{"formula": "GaZnY", "sg": "P6₃/mmc, #194", "xc": "r²SCAN", "density ρ [g cm⁻³]": 6.17, "formation energy ΔE_cp relative to the most competing phases [meV per atom]": 24, "E_coh [eV per atom]": 3.46, "DOS at the Fermi level [per eV per atom]": 0.39}
{"formula": "HfGeO₄", "sg": "I4₁/amd, #141", "xc": "HSE06", "enthalpy of formation [eV per atom]": -2.67}
{"formula": "Sn₂Hg₃Sr₃", "sg": "Cmcm, #63", "case": "compare: mixture", "xc": "LDA", "volume V calculated within the local density approximation (LDA) [A^3/atom]": 27.91, "E_form calculated within the LDA [eV per atom]": -0.658}
{"formula": "Ra4TiAs4", "sg": "P-43n", "xc": "HSE06", "computed bandgap energy [eV]": 1.62}
{"formula": "Ir₅Mo₃ (011) surface", "sg": "Amm2, #38", "xc": "r²SCAN", "surface energy [J/m2]": 3.07}
{"formula": "ordered Ba₀.₂₅Sr₀.₇₅", "sg": "Pm3̄m, #221", "xc": "GGA-PBEsol", "incompressibility [GPa]": 12}
{"formula": "B2 ZnNi", "xc": "r²SCAN", "density ρ [g cm⁻³]": 8.90, "formation energy ΔE_cp relative to the most competing phases [meV per atom]": 11, "E_coh [eV per atom]": 3.30, "DOS at the Fermi level [per eV per atom]": 0.39}
{"formula": "ErCu8Al4", "sg": "I4/mmm", "xc": "r²SCAN", "remark": "4f moments left out", "net magnetization [μ_B/atom]": 0.00}
{"formula": "Na2MgGeO4", "sg": "Pc", "xc": "r2SCAN+U, scaled to measurement", "Mn²⁺ luminescence energy from r2SCAN+U [eV]": 2.53}
{"formula": "InScTe₃ (010) surface", "sg": "Cmc2₁, #36", "xc": "learned potential, on a structure that it relaxed and DFT didn't", "oxygen adsorption energy predicted by a machine-learning interatomic potential on a structure optimised by the potential rather than by DFT [eV]": 0.70, "sulfur adsorption energy predicted by a machine-learning interatomic potential on a structure optimised by the potential rather than by DFT [eV]": 1.02, "E_ads(O) − E_ads(S) from an MLIP (MLIP-relaxed structure, no DFT relaxation) [eV]": -0.323}
{"formula": "ordered Mg₀.₅Cd₀.₅O", "sg": "R3̄m, #166", "case": "chlorine at an interstitial site (Clᵢ)", "xc": "r²SCAN", "remark": "with one O atom pushed out of its site, with the framework broken", "Cl binding energy (one added atom) [eV]": -5.10}
{"formula": "PrB₁₂", "sg": "Fm3̄m, #225", "xc": "r²SCAN", "incompressibility [GPa]": 220}
{"formula": "Zr₂ON₂", "sg": "C2/m, #12", "xc": "r²SCAN", "volume per atom [A^3/atom]": 12.2}
{"formula": "La3IrGe2", "sg": "Pnma", "xc": "r²SCAN", "enthalpy of formation [eV per atom]": -0.95}
{"formula": "Ni₂MgO₄", "sg": "I4₁/amd, #141", "xc": "r2SCAN+U", "computed min. direct gap [eV]": 0.65}
{"formula": "ReMo₇S₁₆", "sg": "Amm2, #38", "xc": "r2SCAN+rVV10", "net magnetization [μ_B/atom]": 0.00}
{"formula": "K2Pt(CN)4", "sg": "Pccn", "xc": "HSE06", "computed bandgap energy [eV]": 2.61}
{"formula": "Al₂VTi₃N₂ (101̄0) surface", "sg": "P3m1, #156", "xc": "r²SCAN", "surface energy [J/m2]": 1.85}
{"formula": "CrAs", "sg": "P63/mmc", "case": "(20-23) surface", "xc": "r²SCAN", "surface energy [J/m2]": 1.32}
{"formula": "BiSiTe₃", "sg": "R3̄, #148", "xc": "r2SCAN+rVV10", "volume per atom [A^3/atom]": 33.7}
{"formula": "ordered ZrSe₁.₅S₁.₅", "sg": "Pm, #6", "xc": "HSE06+D3", "enthalpy of formation [eV per atom]": -1.31}
{"formula": "TaTiN", "sg": "P3̄m1, #164", "xc": "r²SCAN", "G-modulus [GPa]": 119, "modulus of elasticity in tension [GPa]": 306}
{"formula": "Ti3WMo2B4", "sg": "Amm2", "xc": "r²SCAN", "incompressibility [GPa]": 259}
{"formula": "W₈Sn₅O₂₂", "sg": "P6₃/m, #176", "xc": "HSE06", "net magnetization [μ_B/atom]": 0.00}